Calculated properties

[HSE] near-interface N_O plus F in an a-SiO2/a-InGaZnO4 stack, 1.3 Å into the amorphous InGaZnO4 from interface 1 (remark: one site in one model; the glass itself may hold the carrier; includes a wider rearrangement of the stack; an unsure charge correction; its depth differs with its charge; this method missed its lab check): (+6/+4) charge transition level above the VBM of amorphous InGaZnO4 = 0.99 eV, (+4/+2) charge transition level above the VBM of amorphous InGaZnO4 = 2.03 eV, (+2/-1) charge transition level above the VBM of amorphous InGaZnO4 = 2.58 eV, (+2/-2) charge transition level above the VBM of amorphous InGaZnO4 = 2.55 eV